First-principles data

When the complex formed by an Al substitutional and a Zn substitutional (Al_Si–Zn_Si) in diamond cubic elemental silicon in Fd-3m, #227 (total spin moment of 1 μB in the 0 charge state and 0 μB in the -1 charge state) is calculated with HSE (remark: such values missed their lab check), the ΔE_rel at q = 0, initial geometry q = -1 is 0.04 eV, the Huang–Rhys S of the final charge state 0 after a vertical transition at the geometry of charge state -1 is 1.8, the effective vibrational quantum ħΩ at charge 0 along the generalized coordinate Q between charge states 0 and -1 is 21 meV, the ΔE_rel at q = -1, initial geometry q = 0 is 0.07 eV, the Huang–Rhys S of the final charge state -1 after a vertical transition at the geometry of charge state 0 is 2.9 and the effective vibrational quantum ħΩ at charge -1 along the generalized coordinate Q between charge states 0 and -1 is 26 meV.
We ran TASK on r2SCAN geometries on Si_Zn-doped MgZnO2 (Pmc2_1, 3.12% of Zn sites, 6.6×10^20 cm^-3) (chemically ordered alloy, periodic neutral impurities, r2SCAN lattice of the undoped host, spin-orbit coupling neglected) (remark: not checked against measurements) and found that its band velocity at E_F normalised to the undoped value after correction for band folding by the dopant array is 1, its spectral weight retained by the unfolded band at E_F is 94 %, its Si character of the band at the Fermi surface is 0.4 % and its replaced-atom character of the undoped band at the Fermi surface is 1.1 %.
When an O atom (bonded to 3 Ga at 1.83 to 1.93 Å; 5.0 Å from the defect's centre; 5.7 Å into the β-Ga2O3 from the interface) at an O vacancy with added 2 H (charge +2; 2.4 Å into the β-Ga2O3 from the interface) in a stack of a-Al2O3/β-Ga2O3(-201) is calculated with PBEsol ΔSCF on HSE06 geometries (remark: atoms' shifts narrowly missed their lab check; one small model of the interface; the glass has partly ordered), the O 1s CLS vs. the same atom with the defect absent is 0.43 eV, the O 1s chemical shift due to initial-state effects, relative to the same atom in the defect-free system is 0.44 eV and the final-state relaxation contribution to the O 1s BE shift vs. the same atom with no defect is -0.01 eV.
We ran r2SCAN ΔSCF on the complex formed by a Cd substitutional on Ga and a P monovacancy (Cd_Ga–V_P) in zinc blende gallium monophosphide in F-43m, #216 (charge 0, atom: Ga with 3 P at 2.36 to 2.37 Å and 1 Cd at 3.12 Å, 2.3 Å from the defect) (remark: such values missed their lab check, which had only other elements; one k-point can split like atoms by about 0.3 eV) and found that its Ga 2p initial-state CLS vs. defect-free bulk is 0.27 eV.
We ran LAK on r2SCAN geometries on an In atom (neighbours O at 2.08, 2.13, 2.32, 2.37 and 2.49 Å; H at 1.77 Å; nearest metal In at 3.27 Å; 1.77 Å from the defect) at an O vacancy with one H 2.6 Å away (charge -1; as H on metal; the missing O was bonded to 3 In; the metals nearest to the vacant site are In at 1.7 Å, In at 1.8 Å, In at 2.3 Å, In at 3.1 Å and Ga at 3.4 Å) in amorphous 2:1:1 indium-gallium-zinc oxide (remark: such values missed their lab check, which had only other elements; a learned potential made the glass; it may ionize in a larger cell; metals trap two of the electrons, and in HSE06 such forms are almost never as stable as charge +1) and found that its C_Q (e²qQ/h) of ¹¹⁵In is -358 MHz and its EFG asymmetry parameter η is 0.60.
We ran r2SCAN + harmonic transition-state theory on an O vacancy near the SiO2/strained-Si0.75Ge0.25(001) interface, strain set by Si (2.0 Å into the amorphous SiO2 from interface 1, total charge +1, reaction: among the atoms of Si-H-Si, a step that breaks Si-H and forms Si-Si and O-H) (remark: one path at one site in one model; a more direct path may be much lower; the products have a lower arrangement; only H's modes are counted; no tunnelling; not checked against measurements) and found that its hydrogen/deuterium rate ratio of the back reaction at 125 °C is 4.5 and its hydrogen/deuterium rate ratio of the back reaction at 400 °C is 2.6.
When *HCO → *CH + *O on Mo5Si3(110) (Si-terminated) is calculated with harmonic transition-state theory on optB88-vdW//rev-vdW-DF2 (remark: the same calculation in rev-vdW-DF2 missed its lab check on barriers), the log₁₀ of the forward rate constant k_f (s⁻¹) at 200 °C is 6.6, the log₁₀ of the forward rate constant k_f (s⁻¹) at 300 °C is 7.8, the log₁₀ of the forward rate constant k_f (s⁻¹) at 400 °C is 8.6 and the log10 of the backward rate constant in site⁻¹ s⁻¹ at 300 °C and unit coverages is -5.2.
When an O atom (in ClMoO2; bonded to Mo) of reacted MoO2Cl2 (split into ClMoO2 (on O and Y) and Cl (on Y)) on Y2O3(111) (bixbyite, fluorinated, bridging F at 3.1 nm⁻²) (surface concentration Γ = 0.52 nm⁻²) is calculated with r2SCAN ΔSCF on r2SCAN+rVV10 geometries (remark: its lab check passed, but had no case like this; other products may be lower), the O 1s initial-state shift vs. the substrate line is 2.40 eV.
When the reaction acac* → CH3C(O)CHC(CH2)O* + H* on Al/Cu-terminated θ-CuAl2(101) (acac: acetylacetonate) is calculated with harmonic transition-state theory on optB88-vdW//rev-vdW-DF2 (remark: the same calculation in rev-vdW-DF2 missed its lab check on barriers), the log₁₀ of the forward rate constant k_f (s⁻¹) at 200 °C is 2.5, the log₁₀ of the forward rate constant k_f (s⁻¹) at 300 °C is 4.1, the log₁₀ of the forward rate constant k_f (s⁻¹) at 400 °C is 5.3 and the log10 of the backward rate constant in site⁻¹ s⁻¹ at 300 °C and unit coverages is 6.0.
We ran transition-state theory on ωB97M-V//r2SCAN+rVV10 on the etch step (*N)3Si(NH2) + HF(g) + HF(g) → (*N)2SiF(NH2) + *NH + HF(g) (HF breaking the Si-N back bond, with a second HF as the proton's relay) on amorphous Si3N4 with 4.3 NH2 and 4.3 NH per nm² (Si site with initial Si–N bond lengths of 1.73, 1.73, 1.79 and 1.79 Å, cell area 1.16 nm²) (remark: r2SCAN+rVV10 missed its lab check on barriers; a higher saddle may lie on the way; its edge-sharing tetrahedra may be unusually reactive; one patch of a glass that a learned potential made; one site of one small amorphous model; the saddle may be that of another motion; the surface is metastable, as it has a lower form) and found that its log10 of the unimolecular rate constant in s⁻¹ at 25 °C, adsorbed state to transition state is -1.3, its log10 of the unimolecular rate constant in s⁻¹ at 250 °C, adsorbed state to transition state is 4.6 and its log10 of the unimolecular rate constant in s⁻¹ at 600 °C, adsorbed state to transition state is 7.8.
When the band of the Si-O stretch of OH bonded to Si (mixed with the bend of OH bonded to Si; motion of the slab's own bonds; the lower in wavenumber of 2 such; 3 modes per cell) at the reacting site before the step O-H* + MoO2Cl2 → O-MoO2Cl* + HCl on Si0.5Ge0.5(100), with OH on each dimer's Si and H on its Ge, on alternate sides of the row (1.2 nm² cell) is calculated with rev-vdW-DF2 (remark: one random arrangement of the alloy), the mean bond distance of the stretching bonds is 1.677 Å.
When an O atom (bonded to 2 In, 1 Ga and 1 Zn; 3.15 Å from the defect) at interstitial H (charge -1; as H on metal; nearest metals In at 1.8 Å, In at 1.9 Å, Zn at 3.0 Å, In at 3.2 Å and Ga at 3.2 Å) in amorphous 3:2:1 indium-gallium-zinc oxide is calculated with LAK on r2SCAN geometries (remark: such values missed their lab check; a learned potential made the glass; usually not the lowest form at this charge; includes a lasting rearrangement of the glass), the ¹⁷O quadrupole coupling C_Q (eQV_zz/h) is -2.10 MHz.